Computed values

Task: estimate the transition-state theory on HSE06-D3(BJ)//r²SCAN+rVV10 result for the reaction N-H* + SiMe2(tBu)(NMe2) → N-SiMe2(tBu)* + HNMe2 (SiMe2(tBu)(NMe2) = (tert-butyl)(dimethylamino)dimethylsilane) on a-Si₃N₄ with an areal density of 4.3 per nm² for NH₂ and 4.3 per nm² for NH (at a gas pressure of 10 Pa, in a 1.16 nm² simulation cell) (remark: r2SCAN+rVV10 missed its lab check on sticking probabilities; its edge-sharing tetrahedra may be unusually reactive; one patch of a glass that a learned potential made; the slab has a lower form).
Answer: Arrhenius activation energy for reaction from the adsorbed state (250 °C) 1.57 eV, log10[k(250 °C)/s⁻¹] for the adsorbed precursor state reacting -4.0, log10 of the reverse rate constant in s⁻¹ at 250 °C -6.9 and log10 of the reaction probability at 250 °C -16.1

Task: estimate the r²SCAN+rVV10//rev-vdW-DF2 result for SiF(CH₃)₃ on Ru(0001) (remark: the same calculation in rev-vdW-DF2 missed its lab check on binding energies).
Answer: ΔG_ads (harmonic approximation, 200 °C, 10 Pa) 0.50 eV, ΔG_ads (harmonic approximation, 300 °C, 10 Pa) 0.73 eV and ΔG_ads (harmonic approximation, 400 °C, 10 Pa) 0.95 eV

Task: estimate the rev-vdW-DF2//r²SCAN+rVV10 result for the etch step (*Si)SiH2F → *SiH + SiHF(g) (SiHF leaving) on Si(111), with one H on each top Si atom (1.15 nm² cell) (remark: r2SCAN+rVV10 missed its lab check on desorption).
Answer: ΔEr for forming the separated products 2.25 eV

Task: estimate the RPBE result for Ta in the symmetric tilt Σ3(112)/[11̄0] GB of fcc Rh (area per solute atom of 0.71 nm²) (remark: the same calculation in r2SCAN missed its lab check).
Answer: min E_seg vs. substitutional solute in bulk Rh (E_seg < 0: segregation favored) 0.08 eV

Q: What does optB88-vdW//rev-vdW-DF2 give for CH₃N(C)CHCH* → CH₃N(C)CHC* + H* on Al/Co-terminated CoAl(110) (remark: not checked against measurements; the program warned about an electronic state)?
A: The reaction energy with each species adsorbed separately is -0.36 eV.

Task: estimate the r²SCAN+rVV10//rev-vdW-DF2 result for SiCl3N(CH3)2 adsorbed on Si-terminated PtSi(011) (axes b < a < c) (remark: the same calculation in rev-vdW-DF2 missed its lab check).
Answer: adsorption energy, with more negative values meaning stronger binding -1.12 eV and formation energy with gas-phase CH₄, NH₃, SiH₄, HCl and H₂ molecules as reference -2.13 eV

Task: estimate the HSE06 on r²SCAN geometries result for an O atom (bonded to 3 In; 2.83 Å from the defect) (the lower in coupling of 2 such) at interstitial H (charge +1; as a hydroxyl; nearest metals In at 2.7 Å, In at 2.8 Å, In at 3.1 Å, In at 3.2 Å and In at 3.2 Å) in amorphous In2O3 (remark: such values missed their lab check; a learned potential made the glass; includes a lasting rearrangement of the glass; the sign means little, as η is near 1).
Answer: ¹⁷O quadrupole coupling constant (C_Q) 5.66 MHz

Q: What does transition-state theory on ωB97M-V//r²SCAN+rVV10 give for the reaction BCl3 → BCl2* + Cl* (with further changes of bonds, opening one of the surface's Si-Ge bonds) on Cl-terminated Si₀.₅Ge₀.₅(100)-(2×1) (one Cl per dimer atom) (at a gas pressure of 10 Pa, in a 1.22 nm² simulation cell) (remark: r2SCAN+rVV10 missed its lab check on sticking probabilities; one random arrangement of the alloy)?
A: The Arrhenius activation energy for reaction from the adsorbed state (250 °C) is 1.79 eV, the log10[k(250 °C)/s⁻¹] for the adsorbed precursor state reacting is -5.7 and the log10(r_fwd / s⁻¹) per site at 250 °C, reverse reaction neglected is -14.9.